the reaction NbF5* → NbF4* + F* on Si-terminated NbSi2(10-12) precovered with 9.8 H per nm², 1.53 nm² cell
functional: RPBE//rev-vdW-DF2
remark: the layer rearranges into a higher form than its reference, and a lower one may exist; it binds differently on the clean surface
change in transition-state energy from the clean surface, with both energies relative to the gas: 0.53 eV